Simulation summary

* cubic perovskite calcium hafnate: CHGNet 0.3.0 (machine-learned potential) (remark: without LO-TO splitting) highest-frequency Γ mode without LO–TO splitting 664 cm^-1
* BaAl₂ZrO₆ (barium aluminum zirconium oxide) in P2₁/m, monoclinic, external pressure of 6 GPa: LDA electron effective mass m* 0.64 m_0
* TaMoCo4 in F-43m: EAM (force field) B0 182 GPa
* Pb2SeS in P4/mmm: r2SCAN+rVV10 volume per atom 27.5 Å³ per atom
* Cd₃ZnS₄ (cadmium zinc sulfide) in P-43m, cubic, (001) in-plane biaxial strain of -1%: Stillinger-Weber (force field) volume per atom 23.3 Å³ per atom
* Ag₆MnO₄ (silver manganese oxide) in P6₃mc, hexagonal: PBE (remark: doubtful) density of electronic states g(E) within roughly 0.4 eV on either side of the Fermi level 0.202 states/eV per atom
* GePbC₂ in P-6m2, hexagonal: LDA electron effective mass m* 0.16 m_0
* marcasite iron disulfide in Pnnm, orthorhombic, (001) in-plane biaxial strain of -1%: GW (G₀W₀@PBEsol) (remark: doubtful: the step to a band edge, which was taken from another method's bands, may not hold here) calculated lowest direct band-gap energy E_dir 1.152 eV
* BiSbSe3, sheet, +2.25% biaxial strain in its plane: PBEsol mh* (harmonic average over directions) 0.809 m_0, E_strain 7.525 meV atom⁻¹, mean in-plane 2D stress (positive = tensile) 1.842 N/m
* vanadium pentasulfide (V₂S₅) in I4/mmm, tetragonal: PET-OMat-S (machine-learned potential) volume per atom 29.6 Å³ per atom
* CuAgB2H8 in P3m1: GW (G₀W₀@PBE) calculated lowest direct band-gap energy E_dir 3.748 eV
* WAlN₂ (tungsten aluminum nitride) in P3m1, trigonal, (0001) in-plane biaxial strain of -1.5%: PW91 density of electronic states g(E) within roughly 0.2 eV on either side of the Fermi level 0.664 states/eV per atom, Fermi-surface average of vF 2.403 10⁵ m/s